DFT results

At the optB88-vdW//rev-vdW-DF2 level, the reaction Ir(C2H4)2(Cp)* → Ir(C2H4)2* + (Cp)* on Ir(111) precovered with 5.6 NH per nm² (1.61 nm² cell) (remark: the same calculation in rev-vdW-DF2 missed its lab check on clean surfaces' barriers; counts from the reactant's rearranged layer; the search may have missed a lower arrangement of the layer; a lower path, on which other bonds change too, may exist; the clean surface's value is doubtful; the saddle is mainly another motion than the bond's breaking; it binds differently on the clean surface) shows a change in apparent activation energy relative to the clean surface, both measured from the gas phase of 1.14 eV.
According to rev-vdW-DF2, the reaction Al(C2H5)3* → Al(C2H5)2* + C2H5* on Al-terminated γ-TiAl(110) precovered with 6.6 I per nm² (1.37 nm² cell) (remark: this method missed its lab check on clean surfaces' barriers; the surface itself rearranges; may include a further rebuilding of the surface; only an estimate, as no saddle converged; it binds differently on the clean surface) has a change in apparent activation energy relative to the clean surface, both measured from the gas phase of 1.78 eV.
According to rev-vdW-DF2, the surface reaction MoO₂Cl₂* + H* ⟶ MoO₂Cl* + HCl* over Si-terminated Mo₃Si(110) with 14.8 nm⁻² of preadsorbed H (slab cell with a surface area of 1.35 nm²) (remark: this method missed its lab check on clean surfaces' barriers; the layer rearranges into a higher form than its reference, and a lower one may exist) has a change in apparent activation energy relative to the clean surface, both measured from the gas phase of 0.36 eV.
According to rev-vdW-DF2, the reaction Rh(acac)(cod)* → Rh(cod)* + acac* on Rh(111) precovered with 2.5 CH3 per nm² (1.57 nm² cell, acac: acetylacetonate, cod: 1,5-cyclooctadiene) (remark: this method missed its lab check on clean surfaces' barriers; the layer rearranges into a higher form than its reference, and a lower one may exist; the search may have missed a lower arrangement of the layer; DFT didn't follow the whole path; the clean surface's value is doubtful) has a change in apparent activation energy relative to the clean surface, both measured from the gas phase of 0.31 eV.
At the r2SCAN+rVV10//rev-vdW-DF2 level, the reaction HCl* → Cl* + H* on Ni-terminated δ-Ni2Si(100) (axes b < a < c) precovered with 5.7 Cl per nm² (slab cell with a surface area of 1.05 nm²) (remark: the same calculation in rev-vdW-DF2 missed its lab check on clean surfaces' barriers; the clean surface's value is doubtful) shows a change in apparent activation energy relative to the clean surface, both measured from the gas phase of -0.03 eV.
At the RPBE//rev-vdW-DF2 level, the reaction Cu(P(CH3)3)(Cp)* → Cu(P(CH3)3)* + (Cp)* on Al-terminated θ-CuAl2(001) precovered with 3.3 (Cp) per nm² (slab cell with a surface area of 1.83 nm²) (remark: the barrier may be far too high, as the path may not begin at the reactant's lowest pose; the surface itself rearranges; the layer rearranges into a higher form than its reference, and a lower one may exist; the search may have missed a lower arrangement of the layer; it binds differently on the clean surface) shows a change in apparent activation energy relative to the clean surface, both measured from the gas phase of 2.80 eV.
According to rev-vdW-DF2, the reaction SiH3CH3* → CH3* + SiH3* on Ni/Si-terminated NiSi(111) precovered with 5.2 CH3 per nm² (slab cell with a surface area of 1.16 nm²) (remark: this method missed its lab check on clean surfaces' barriers; the barrier may be too high, as the path starts above the reactants' lowest state; the layer rearranges into a higher form than its reference, and a lower one may exist; the clean surface was searched harder than the layer; it binds differently on the clean surface) has a change in apparent activation energy relative to the clean surface, both measured from the gas phase of 0.47 eV.
At the r2SCAN+rVV10//rev-vdW-DF2 level, the dissociation of adsorbed SiHCl₃ into adsorbed SiCl₃ and H on the Br-covered, Si-terminated NbSi₂(101̄2) surface (6.5 Br nm⁻²) (slab cell with a surface area of 1.53 nm²) (remark: the same calculation in rev-vdW-DF2 missed its lab check on clean surfaces' barriers; the barrier may be too high, as the path starts above the reactants' lowest state; the surface itself rearranges; the layer rearranges into a higher form than its reference, and a lower one may exist; the clean surface's value is doubtful) shows a change in apparent activation energy relative to the clean surface, both measured from the gas phase of 1.34 eV.
At the rev-vdW-DF2 level, SiH₃Cl* → SiH₂Cl* + H* on the Si-terminated tetragonal WSi₂(112) surface with 4.0 N(CH₃)₂/nm² preadsorbed (slab cell with a surface area of 1.24 nm²) (remark: this method missed its lab check on clean surfaces' barriers; the clean surface's value is doubtful; it binds differently on the clean surface) shows a change in apparent activation energy relative to the clean surface, both measured from the gas phase of 0.45 eV.
At the r2SCAN+rVV10//rev-vdW-DF2 level, the reaction Al(CH3CH(CH2)CH3)3* → Al(CH3CH(CH2)CH3)2* + CH3CH(CH2)CH3* on Al/Ni-terminated NiAl(110) precovered with 1.2 acac per nm² (1.64 nm² cell, acac: acetylacetonate) (remark: the same calculation in rev-vdW-DF2 missed its lab check on clean surfaces' barriers; the saddle has no imaginary mode on a rigid slab; the clean surface's value is doubtful) shows a change in apparent activation energy relative to the clean surface, both measured from the gas phase of 0.07 eV.
According to optB88-vdW//rev-vdW-DF2, CH₃CH(CH₃)OH* dissociation to CH₃CH(CH₂)OH* + H* on (CH₃)₃CN/Mo(110) with 2.9 (CH₃)₃CN species/nm² (slab cell with a surface area of 1.75 nm²) (remark: the same calculation in rev-vdW-DF2 missed its lab check on clean surfaces' barriers; the clean surface's cell may differ in width) has a change in apparent activation energy relative to the clean surface, both measured from the gas phase of 0.58 eV.
According to RPBE//rev-vdW-DF2, Ru(acac)3* ⟶ Ru(CH₃C(O)CHC(CH₂)O)(acac)2* + H* over Ru(101̄5) at a precoverage of 10.6 B nm⁻² (1.69 nm² cell, acac: acetylacetonate) (remark: the surface itself rearranges; the search may have missed a lower arrangement of the layer; it binds differently on the clean surface) has a change in apparent activation energy relative to the clean surface, both measured from the gas phase of 0.99 eV.
At the RPBE//rev-vdW-DF2 level, the reaction ScCp2Cl* → ScCp2* + Cl* on Al/Sc-terminated Al3Sc(111) precovered with 6.9 CH3 per nm² (2.03 nm² cell) (remark: it binds differently on the clean surface) shows a change in apparent activation energy relative to the clean surface, both measured from the gas phase of 1.48 eV.
According to optB88-vdW//rev-vdW-DF2, the reaction TaI5* → TaI4* + I* on Si-terminated TaSi2(10-12) precovered with 13.8 H per nm² (1.53 nm² cell) (remark: the same calculation in rev-vdW-DF2 missed its lab check on clean surfaces' barriers; the surface itself rearranges; the layer rearranges into a higher form than its reference, and a lower one may exist; the clean surface was searched harder than the layer; it binds differently on the clean surface; the clean surface's value is doubtful) has a change in apparent activation energy relative to the clean surface, both measured from the gas phase of 2.23 eV.
At the RPBE//rev-vdW-DF2 level, Rh(CH₂CHCH₂)(CO)* → Rh(CH₂CHCH₂)* + CO* on MnP-type RhSi(011) (axes b < a < c), Si termination, 15.2 Si per nm² precoverage (slab cell with a surface area of 1.58 nm²) (remark: the surface itself rearranges; the clean surface's value is doubtful) shows a change in apparent activation energy relative to the clean surface, both measured from the gas phase of -0.74 eV.
At the r2SCAN+rVV10//rev-vdW-DF2 level, the dissociation of adsorbed SiCl₃ into adsorbed SiCl₂ and Cl on the O-covered, Si-terminated NiSi₂(111) surface (7.8 O nm⁻²) (slab cell with a surface area of 1.15 nm²) (remark: the same calculation in rev-vdW-DF2 missed its lab check on clean surfaces' barriers; the layer has a lower arrangement that the search missed; the surface itself rearranges; counts from the reactant's rearranged layer; the search may have missed a lower arrangement of the layer; may include a further rebuilding of the surface) shows a change in apparent activation energy relative to the clean surface, both measured from the gas phase of -0.19 eV.
At the r2SCAN+rVV10//rev-vdW-DF2 level, the reaction SiH₂I₂* → SiHI₂* + H* on Si-terminated PtSi(011) (axes b < a < c) precovered with 15.8 Si per nm² (slab cell with a surface area of 1.58 nm²) (remark: the same calculation in rev-vdW-DF2 missed its lab check on clean surfaces' barriers; the search may have missed a lower arrangement of the layer; it binds differently on the clean surface) shows a change in apparent activation energy relative to the clean surface, both measured from the gas phase of 0.19 eV.
According to rev-vdW-DF2, the reaction Ti(N(CH3)2)3(Cp)* → Ti(CH3NCH2)(N(CH3)2)2(Cp)* + H* on Si-terminated C54-TiSi2(111) precovered with 17.6 Ti per nm² (slab cell with a surface area of 1.82 nm²) (remark: this method missed its lab check on clean surfaces' barriers; the program warned about an electronic state; it binds differently on the clean surface) has a change in apparent activation energy relative to the clean surface, both measured from the gas phase of -3.17 eV.
According to rev-vdW-DF2, the dissociation of adsorbed SiH₂Cl₂ into adsorbed SiH₂Cl and Cl on the Co-covered, Si-terminated CoSi₂(111) surface (5.4 Co nm⁻²) (slab cell with a surface area of 1.12 nm²) (remark: this method missed its lab check on clean surfaces' barriers; the barrier may be far too high, as the path may not begin at the reactant's lowest pose; the program warned about an electronic state; the clean surface was searched harder than the layer; it binds differently on the clean surface) has a change in apparent activation energy relative to the clean surface, both measured from the gas phase of -1.00 eV.
At the RPBE//rev-vdW-DF2 level, the dissociation of adsorbed Al(CH₃)₂Cl into adsorbed Al(CH₃)₂ and Cl on the Br-covered, Al-terminated Al₃Ti(110) surface (8.6 Br nm⁻²) (slab cell with a surface area of 1.4 nm²) (remark: the layer has a lower arrangement that the search missed; the surface itself rearranges; counts from the reactant's rearranged layer; the top may be too high, as its layer is in a higher form than the reactant's; may include a further rebuilding of the surface; it binds differently on the clean surface; the clean surface's value is doubtful) shows a change in apparent activation energy relative to the clean surface, both measured from the gas phase of 2.41 eV.
At the rev-vdW-DF2 level, the reaction Co(CO)₃(NO)* → Co(CO)₃* + NO* on Al/Co-terminated CoAl(110) precovered with 3.3 C₂H₅ per nm² (slab cell with a surface area of 0.91 nm²) (remark: this method missed its lab check on clean surfaces' barriers; the barrier may be too high, as the path starts above the reactants' lowest state; the program warned about an electronic state; the clean surface's value is doubtful) shows a change in apparent activation energy relative to the clean surface, both measured from the gas phase of 0.45 eV.
At the rev-vdW-DF2 level, H₂(ads) → 2 H(ads) on Al/Ir-terminated IrAl(110), N(CH₃)₂ precoverage 2.9 nm⁻² (slab cell with a surface area of 1.02 nm²) (remark: this method missed its lab check on clean surfaces' barriers; the saddle is mainly another motion than the bond's breaking; the clean surface's value is doubtful) shows a change in apparent activation energy relative to the clean surface, both measured from the gas phase of 0.09 eV.